DFT results

Calculations on an isolated Al impurity in B9 N1 Sc1 in R-3m with r2SCAN (remark: it replaces Sc) yield a heat of solution at saturation of 1.05 eV and a change of volume of -1.2 Å³ per solute atom.
With HSE06, we obtain for Ni migration by the interstitial mechanism in HfO2 (monoclinic, charge +2) (remark: At the highest saddle the closed shell isn't the lowest electronic state; If the spin changes on the way, to 2 unpaired electrons, the barrier in r2SCAN could be as low as 3.27 eV; If the spin changes on the way, to 2 unpaired electrons, the barrier in HSE06 could be as low as 3.10 eV; this method missed its lab check) a migration barrier (within the (1 0 0) plane) of 3.91 eV.
With r²SCAN+rVV10, we obtain for a randomly substituted solid solution of Sc2Te1.875S1.125 in Fddd a formation energy of -1.69 eV/atom.
With r2SCAN, we obtain for a random alloy of Ca0.9Sr0.1MoO4 in I41/a a mixing energy of 2.2 meV/atom, an interaction parameter of 0.146 eV per shared site, a density of 4.32 g/cm³ and a volume above Vegard's law of 0.0 %.
Calculations on Si vacancy in Zn2SnSiN4 in Pmn21 (in equilibrium with the phases into which the crystal would decompose) with r²SCAN with HSE06 band edges yield a formation energy with Fermi level in mid gap of 4.67 eV.
Calculations on substitutional Cr on the Ga site in ordered Ga0.5Al0.5N in P3m1 with r²SCAN with HSE06 band edges yield an emission width at 300 K (hole capture at charge 0) of 0.58 eV.
Calculations on the (10-11) Mn3 Nb2 Ni1 surface in P6_3/mmc (Nb-terminated, with NbMn beneath) with r2SCAN yield a work function of 4.08 eV.
Calculations on substitutional Ti on the Ta site in Li7 O6 Ta1 in R3 with r²SCAN with HSE06 band edges yield a transition level above valence band (0/-1) of 1.82 eV, a transition level below conduction band (0/-1) of 4.28 eV, a transition level above valence band (-1/-2) of 5.88 eV and a transition level below conduction band (-1/-2) of 0.22 eV.
With r²SCAN+rVV10 with HSE06 band edges, we obtain for Ag1 In2 P1 Se2 in I-4m2 a p type limit above valence band of 0.44 eV and a n type limit below conduction band of -0.16 eV.
Calculations on a randomly substituted solid solution of Sr3V1.75Ti0.25O7 in I4/mmm with r²SCAN+U yield a mixing energy of -8.7 meV/atom, an interaction parameter of -0.477 eV per shared site, a net spin moment of 0.00 μB/atom, a density of 5.22 g/cm³ and a volume above Vegard's law of -0.2 %.
Calculations on a neutral Hf vacancy in Hf3 Lu4 O12 in P-1 (2i site at (0.15, 0.6, 0.33), Hf-rich conditions) with r2SCAN yield a unrelaxed formation energy of 18.33 eV and a change of net moment of 2 μB.
Calculations on O migration by the interstitial mechanism in AlN (wurtzite, charge 0) with RPA+ on r²SCAN's orbitals (remark: this method missed its lab check) yield a migration barrier (in all three dimensions) of 1.96 eV.